First-principles data

compound & symmetry & case & functional & remark & result \\
\hline
an extra Rh atom in organosilicate glass (SiCOH) with CH2 as a quarter of its bridges & - & charge +1, mean over cells' lowest sites & DFT (r2SCAN) & the glass is a bond-switching model & Bader partial charge of rhodium 0.49 e; total magnetisation 1.3 μB \\
extra rhodium atom in sp² amorphous BN & - & q = 0 e, averaged over the simulation cells & DFT (r2SCAN) & the glass is a bond-switching model & Bader charge of Rh at the transition state of migration 0.19 e; transition-state total magnetic moment for migration 1 μB; nearest-neighbour distance of Rh at the migration saddle point 2.07 angstrom; distortion energy of the amorphous matrix at the saddle point for migration -1.03 eV \\
cubic TaC & Fm$\bar{3}$m, #225 & rhodium diffusing by the vacancy mechanism, substitutional on the C site, paired with V_C & DFT (r2SCAN) & - & Bader charge on Rh at the saddle point -1.12 e; m_Rh at the TS 0 μB; relaxation volume at the saddle point 16.5 Å3; minimum Rh-C distance at the transition state 2.04 angstrom; minimum Rh-Ta distance at the transition state 2.42 angstrom \\
hexagonal TaN & P$\bar{6}$2m, #189 & diffusion of interstitial rhodium & DFT (r2SCAN) & - & Bader charge on Rh in the most stable configuration -0.98 e; magnetic moment of Rh in the lowest-energy state 0 μB; defect relaxation volume in the ground state 19.8 Å3; shortest Rh-N distance in the lowest-energy state 2.12 angstrom; shortest Rh-Ta distance in the lowest-energy state 2.30 angstrom \\
Ni2Si & Pnma & Rh migration by the vacancy mechanism, on Ni's site, paired with a vacancy of Ni, axes b < a < c & DFT (r2SCAN) & - & Bader charge on Rh at the saddle point -0.74 e; m_Rh at the TS 0 μB; relaxation volume at the saddle point 2.8 Å3; minimum Rh-Si distance at the transition state 2.37 angstrom; minimum Rh-Ni distance at the transition state 2.59 angstrom \\
amorphous Al$_2$SiO$_5$ with one added Rh atom & - & charge state +2, averaged over the lowest-energy site in each cell & DFT (r2SCAN) & a learned potential made the glass & Bader partial charge of rhodium 1.06 e; total magnetisation 1 μB \\
trigonal Ta$_2$C & P$\bar{3}$m1, #164 & rhodium interstitial defect & DFT (r2SCAN) & - & partial charge on rhodium from Bader analysis -1.67 e; magnetic moment on the Rh atom 0 μB; V$_{rel}$ 19.3 Å3; minimum Rh-Ta distance 2.29 angstrom \\
tetragonal Ru$_2$Al$_3$ & I4/mmm, #139 & rhodium atom occupying a ruthenium lattice site & DFT (r2SCAN) & - & partial charge on rhodium from Bader analysis -2.58 e; magnetic moment on the Rh atom 0 μB; V$_{rel}$ 0.0 Å3; minimum Rh-Al distance 2.53 angstrom; minimum Rh-Ru distance 3.01 angstrom \\